Simulation summary

| crystal | symmetry | system | functional | remark | result |
|---|---|---|---|---|---|
| zircon-type HfSiO4 | - | complex of a lanthanum dopant on a hafnium site and the hydrogen interstitial (La(Hf)–H(i)), charge -1, spin 1/2, about C1 symmetry, nucleus: Si with 4 O at 1.62 to 1.64 Å, 1.87 Å from the atom with the most spin | DD-PBE0 on HSE06 geometries | this charge is never the stable one; the isotropic part lacks core polarization | isotropic ²⁹Si hyperfine coupling a 30.2 MHz; axial ²⁹Si hyperfine coupling b (A∥ = a + 2b) -1.48 MHz |
| alpha-quartz SiO2 | P3221 | P on Si's site next to Sn on Si's site, charge 0, spin 1/2, about C1 symmetry, nucleus: O with 1 Si at 1.60 Å and 1 Sn at 2.02 Å, 2.02 Å from the atom with the most spin | r2SCAN on HSE06 geometries | in a test radical the isotropic part was over 25% off the all-electron value | isotropic ¹⁷O hyperfine coupling a -96.8 MHz; axial ¹⁷O hyperfine coupling b (A∥ = a + 2b) -31.5 MHz |
| CH3NCH2 adsorbate on the aluminum-terminated (110) face of Al3Ta already covered by 17.2 additional aluminum atoms per square nanometer | - | 1.4 nm² cell | rev-vdW-DF2 | this method missed its lab check on clean surfaces; the surface itself rearranges | adsorption energy (negative if bound) -1.65 eV; change in adsorption energy from the clean surface (positive if weaker) -0.07 eV |
| Al,Y-codoped polar orthorhombic (Pca2_1) HfO2 with Al on 3.12% and Y on 3.12% of the cation sites and compensating vacancies on 1.56% of the O sites | - | stress-free, one quasi-random Hf30AlYO63 cell | r2SCAN+rVV10 | - | density 10.092 g/cm³; effective polar phonon frequency 305 cm-1 |